{"formula": "MnGaGe", "sg": "No. 129", "case": "Zn_Mn, 1 in 8", "xc": "PBEsol+SOC", "remark": "doubtful: the result may owe much to the strain of another method's geometry", "total magnetic moment per cell [μ_B]": 16.23, "highest spin magnetic moment among all atomic sites [μ_B]": 2.547}
{"formula": "Sn2AsTe(11-20) surface", "sg": "No. 160", "case": "8.2 Å film", "xc": "DFT (r2SCAN)", "computed VBM–CBM gap [eV]": 0.00}
{"formula": "HfAu4", "sg": "No. 69", "xc": "hybrid DFT (HSE06)", "computed VBM–CBM gap [eV]": 0.00}
{"formula": "B3P2As(11-20) surface", "sg": "No. 156", "case": "4.9 Å film", "xc": "SCAN+rVV10", "remark": "doubtful", "electron work function [eV]": 5.87}
{"formula": "RbLiZnTeS", "sg": "No. 20", "xc": "hybrid DFT (HSE06)", "average electron effective mass [m₀]": 0.23}
{"formula": "HfZrCoNi(110) surface", "sg": "No. 38", "case": "5.0 Å film", "xc": "DFT (PBEsol)", "γ_surf [J m⁻²]": 1.94}
{"formula": "BaCaNi4Ge2", "sg": "P-6m2", "xc": "DFT (PBEsol)", "remark": "without LO-TO splitting", "ω_max(Γ) [cm^-1]": 272}
{"formula": "NbSe2", "sg": "No. 194", "case": "Ge_Se (site 2 of 2), 1 in 32", "xc": "r2SCAN+rVV10+SOC", "remark": "doubtful", "ΔE_sub [eV]": 2.80}
{"formula": "Fe3As", "sg": "Pm-3m", "case": "(111) surface, 4.1 Å film", "xc": "hybrid DFT (HSE06)", "remark": "doubtful", "electron work function [eV]": 4.29}
{"formula": "Ag3Hg2In3Te6Se2", "sg": "No. 1", "xc": "HISS", "average volume per atom [Å3/atom]": 32.4}
{"formula": "Ti5Sn4", "sg": "P63/mcm", "case": "neutral Sn vacancy (9-fold site), 36-atom cell", "xc": "r2SCAN+SOC", "density of states within about 0.4 eV of the Fermi energy [states/eV per atom]": 0.855}
{"formula": "Hf4NbN5", "sg": "I4/m", "case": "neutral Hf vacancy, 30-atom cell, from the pure elements", "xc": "DFT (r2SCAN)", "remark": "doubtful", "formation energy E_f [eV]": 1.68}
{"formula": "Ruddlesden–Popper Sr3V2O7", "sg": "No. 139", "case": "Sc_Sr (9-fold site), 1 in 12", "xc": "DFT (PBEsol)", "density of states within about 0.4 eV of the Fermi energy [states/eV per atom]": 0.302, "total magnetic moment per cell [μ_B]": 0.033, "highest spin magnetic moment among all atomic sites [μ_B]": 0.356}
{"formula": "Ba2Ta2O7(110) surface", "sg": "No. 12", "case": "12.4 Å film", "xc": "MACE-MPA-0 (machine-learned potential)", "γ_surf [J m⁻²]": 0.48}
{"formula": "RaSrS2", "sg": "No. 166", "case": "P_S, 1 in 14", "xc": "hybrid DFT (HSE06)", "computed energy separation between the highest filled and lowest empty states [eV]": 1.201, "total magnetic moment per cell [μ_B]": 1, "highest spin magnetic moment among all atomic sites [μ_B]": 0.323}
{"formula": "HfSn2S2Se4", "sg": "P3m1", "case": "Cl substituting for S (next to 3 Hf), 1 in 8", "xc": "optB86b-vdW", "remark": "doubtful: it includes the strain energy of another functional's geometry", "ΔE_sub [eV]": -0.05}